Computed values

Interstitial N in beta-Si3N4 (P63/m) (charge 0, spin 1/2, about Cs symmetry, nucleus: N with 3 Si at 1.71 to 1.74 Å, 3.7 Å from the atom with the most spin, mean of 2 alike) was studied in PBEsol on HSE06 geometries, where its ¹⁴N isotropic hyperfine coupling constant equals 5.25 MHz, its ¹⁴N anisotropic hyperfine constant b (A∥ = a + 2b) equals 1.47 MHz, its CQ(¹⁴N) equals -2.12 MHz and its atomic spin population (Voronoi partitioning) equals 0.027 electrons.
Within DD-PBE0 on HSE06 geometries, a vacancy of Ga next to interstitial H in wurtzite GaN (P63mc) (charge 0, spin 1, about Cs symmetry, nucleus: N with 3 Ga at 1.93 to 1.94 Å, with the most spin, mean of 2 alike) is found to have a ¹⁴N isotropic hyperfine coupling constant of 15.7 MHz, a ¹⁴N anisotropic hyperfine constant b (A∥ = a + 2b) of 18.2 MHz, a CQ(¹⁴N) of 3.95 MHz and an atomic spin population (Voronoi partitioning) of 0.792 electrons.
Within r2SCAN on HSE06 geometries, P substituting for Al in wurtzite AlN (No. 186) (charge +1, spin 1/2, about Cs symmetry, nucleus: N with 1 P at 1.75 Å and 3 Al at 1.93 to 1.96 Å, 1.75 Å from the atom with the most spin) (remark: this charge is never the stable one; in a test radical the isotropic part was over 25% off the all-electron value) is found to have a ¹⁴N isotropic hyperfine coupling constant of 52.0 MHz and a ¹⁴N anisotropic hyperfine constant b (A∥ = a + 2b) of 3.25 MHz.